Q: What does ωB97M-V//ωB97X-D3(BJ) give for gaseous IrH2Cl2 (name: dichlorodihydridoiridium) (remark: not checked against measurements)?
A: The vertical IE is 9.63 eV, the adiabatic ionization energy is 9.44 eV, the vertical electron affinity (VEA) is 2.74 eV, the adiabatic electron affinity is 3.02 eV and the vertical detachment energy (VDE) of the anion is 3.19 eV.

Task: estimate the PBE0-D3(BJ)//ωB97X-D3(BJ) result for gaseous Si(OH)3(OEt) (name: ethoxytrihydroxysilane) (remark: not checked against measurements).
Answer: vertical IE 10.37 eV and adiabatic ionization energy 9.53 eV

Q: What does ωB97M-V//ωB97X-D3(BJ) give for gaseous SeH(CF3) (name: hydrido(trifluoromethyl)selenium)?
A: The vertical IE is 10.19 eV.

Task: estimate the PBE0-D3(BJ)//ωB97X-D3(BJ) result for gaseous Ni(CO)2(NMe3) (name: dicarbonyl(trimethylamine)nickel) (remark: not checked against measurements; the double hybrid and the other functionals disagree).
Answer: vertical IE 6.91 eV and adiabatic ionization energy 6.36 eV

Q: What does B2GP-PLYP-D3(BJ)//ωB97X-D3(BJ) give for gaseous Hf(SiCl3)Cl3 (name: trichloro(trichlorosilyl)hafnium) (remark: not checked against measurements)?
A: The vertical IE is 9.82 eV, the adiabatic ionization energy (rearranged cation) is 8.53 eV, the vertical electron affinity (VEA) is 1.44 eV, the adiabatic electron affinity is 1.88 eV and the vertical detachment energy (VDE) of the anion is 2.49 eV.

Task: estimate the CCSD(T)//ωB97X-D3(BJ) result for gaseous BH2(OtBu) (name: (tert-butoxy)borane) (remark: not checked against measurements).
Answer: vertical IE 10.72 eV and adiabatic ionization energy 9.94 eV

Task: estimate the CCSD(T)//ωB97X-D3(BJ) result for gaseous c-C2H4O (name: ethylene oxide).
Answer: vertical IE 10.76 eV and adiabatic ionization energy 10.52 eV

Task: estimate the ωB97M-V//ωB97X-D3(BJ) result for gaseous NiS (name: nickel monosulfide) (remark: not checked against measurements).
Answer: vertical IE 8.59 eV and adiabatic ionization energy 8.55 eV

Q: What does ωB97M-V//ωB97X-D3(BJ) give for gaseous RuH2(CO)2 (name: dicarbonyldihydridoruthenium) (remark: not checked against measurements)?
A: The vertical IE is 8.60 eV, the adiabatic ionization energy (rearranged cation) is 7.95 eV, the vertical electron affinity (VEA) is 0.79 eV, the adiabatic electron affinity is 1.40 eV and the vertical detachment energy (VDE) of the anion is 3.41 eV.

Task: estimate the r²SCAN-D4//ωB97X-D3(BJ) result for gaseous AlCl2Br (name: bromodichloroaluminium) (remark: this method's mean absolute error is over its lab check's limit).
Answer: vertical IE 10.73 eV

Q: What does CCSD(T)//ωB97X-D3(BJ) give for gaseous GaH(OMe) (name: hydrido(methoxo)gallium) (remark: not checked against measurements)?
A: The vertical IE is 8.05 eV, the adiabatic ionization energy is 7.06 eV, the vertical electron affinity (VEA) is 1.09 eV, the adiabatic electron affinity is 1.53 eV and the vertical detachment energy (VDE) of the anion is 1.94 eV.

Task: estimate the ωB97M-V//ωB97X-D3(BJ) result for gaseous NH (name: imidogen) (remark: not checked against measurements).
Answer: vertical IE 13.48 eV, vertical electron affinity (VEA) 0.30 eV, adiabatic electron affinity 0.31 eV and vertical detachment energy (VDE) of the anion 0.30 eV

Q: What does B2GP-PLYP-D3(BJ)//ωB97X-D3(BJ) give for gaseous Sn(allyl)Cl3 (name: (allyl)trichlorotin) (remark: not checked against measurements)?
A: The vertical IE is 9.71 eV, the adiabatic ionization energy (rearranged cation) is 9.05 eV, the vertical electron affinity (VEA) is 0.52 eV and the adiabatic electron affinity (anion is a weakly bound complex of fragments) is 2.03 eV.

Task: estimate the ωB97M-V//ωB97X-D3(BJ) result for gaseous AlMeEt (name: ethyl(methyl)aluminium) (remark: not checked against measurements).
Answer: vertical IE 6.77 eV, vertical electron affinity (VEA) 0.67 eV, adiabatic electron affinity 0.98 eV and vertical detachment energy (VDE) of the anion 1.18 eV

Task: estimate the PBE0-D3(BJ)//ωB97X-D3(BJ) result for gaseous Zn(allyl)Me (name: (allyl)(methyl)zinc) (remark: not checked against measurements).
Answer: vertical IE 8.14 eV and adiabatic ionization energy 7.70 eV

Q: What does CCSD(T)//ωB97X-D3(BJ) give for gaseous GaMe2Br (name: bromodimethylgallium)?
A: The vertical IE is 9.86 eV.

Q: What does ωB97M-V//ωB97X-D3(BJ) give for gaseous EtSH (name: ethanethiol)?
A: The vertical IE is 9.27 eV and the adiabatic ionization energy is 9.17 eV.

Q: What does B2GP-PLYP-D3(BJ)//ωB97X-D3(BJ) give for gaseous Co(MeCp)2 (name: bis(methylcyclopentadienyl)cobalt) (remark: the double hybrid and the other functionals disagree)?
A: The vertical IE is 4.45 eV.

Task: estimate the ωB97M-V//ωB97X-D3(BJ) result for gaseous WHCl4 (name: tetrachlorohydridotungsten) (remark: not checked against measurements).
Answer: vertical IE 8.55 eV, adiabatic ionization energy 8.32 eV, vertical electron affinity (VEA) 2.57 eV, adiabatic electron affinity 3.24 eV and vertical detachment energy (VDE) of the anion 3.72 eV

Q: What does B2GP-PLYP-D3(BJ)//ωB97X-D3(BJ) give for gaseous Si(SiH3)2 (name: bis(silyl)silicon)?
A: The vertical IE is 8.52 eV and the adiabatic ionization energy is 7.71 eV.

Task: estimate the PBE0-D3(BJ)//ωB97X-D3(BJ) result for gaseous NbO2(OH) (name: hydroxodioxoniobium) (remark: not checked against measurements).
Answer: vertical IE 10.42 eV, adiabatic ionization energy 9.99 eV, vertical electron affinity (VEA) 1.84 eV, adiabatic electron affinity 1.99 eV and vertical detachment energy (VDE) of the anion 2.14 eV

Task: estimate the ωB97M-V//ωB97X-D3(BJ) result for gaseous InH(OiPr) (name: hydrido(isopropoxo)indium) (remark: not checked against measurements).
Answer: vertical IE 7.70 eV, adiabatic ionization energy 6.69 eV, vertical electron affinity (VEA) 1.32 eV, adiabatic electron affinity 1.88 eV and vertical detachment energy (VDE) of the anion 2.26 eV

Task: estimate the r²SCAN-D4//ωB97X-D3(BJ) result for gaseous TeF5 (name: tellurium pentafluoride) (remark: not checked against measurements).
Answer: vertical IE 11.76 eV, adiabatic ionization energy 10.78 eV, vertical electron affinity (VEA) 3.92 eV and vertical detachment energy (VDE) of the anion 5.53 eV

Task: estimate the CCSD(T)//ωB97X-D3(BJ) result for gaseous InH(OtBu) (name: (tert-butoxo)hydridoindium) (remark: not checked against measurements).
Answer: vertical IE 7.56 eV, adiabatic ionization energy 6.68 eV, vertical electron affinity (VEA) 1.40 eV, adiabatic electron affinity 1.91 eV and vertical detachment energy (VDE) of the anion 2.29 eV

Task: estimate the r²SCAN-D4//ωB97X-D3(BJ) result for gaseous IrO(OH) (name: hydroxooxoiridium) (remark: not checked against measurements).
Answer: vertical IE 9.66 eV, adiabatic ionization energy 9.66 eV, vertical electron affinity (VEA) 1.22 eV, adiabatic electron affinity 1.89 eV and vertical detachment energy (VDE) of the anion 2.20 eV

Task: estimate the PBE0-D3(BJ)//ωB97X-D3(BJ) result for gaseous Hf(NH2)4 (name: tetraamidohafnium) (remark: not checked against measurements).
Answer: vertical IE 8.51 eV and adiabatic ionization energy 8.03 eV

Q: What does CCSD(T)//ωB97X-D3(BJ) give for gaseous NH2OH (name: hydroxylamine)?
A: The vertical IE is 10.68 eV and the adiabatic ionization energy is 9.19 eV.

Task: estimate the PBE0-D3(BJ)//ωB97X-D3(BJ) result for gaseous GaMe(NMe2)2 (name: bis(dimethylamido)(methyl)gallium).
Answer: vertical IE 7.21 eV

Q: What does B2GP-PLYP-D3(BJ)//ωB97X-D3(BJ) give for gaseous GaMe(NEt2) (name: (diethylamido)(methyl)gallium) (remark: not checked against measurements)?
A: The vertical IE is 6.99 eV, the adiabatic ionization energy is 5.63 eV, the vertical electron affinity (VEA) is 0.66 eV, the adiabatic electron affinity is 1.23 eV and the vertical detachment energy (VDE) of the anion is 1.55 eV.

Task: estimate the PBE0-D3(BJ)//ωB97X-D3(BJ) result for gaseous InMe2(NMe2) (name: (dimethylamido)dimethylindium) (remark: not checked against measurements).
Answer: vertical IE 7.32 eV, adiabatic ionization energy 6.80 eV, adiabatic electron affinity 0.32 eV and vertical detachment energy (VDE) of the anion 1.04 eV

Q: What does CCSD(T)//ωB97X-D3(BJ) give for gaseous Ir(NH2) (name: amidoiridium) (remark: not checked against measurements; not a one-electron transition, so may not be a spectrum's first strong band)?
A: The vertical IE is 8.12 eV.

Q: What does r²SCAN-D4//ωB97X-D3(BJ) give for gaseous [GaI3]2 (name: gallium triiodide dimer) (remark: this method's mean absolute error is over its lab check's limit)?
A: The vertical IE is 8.43 eV.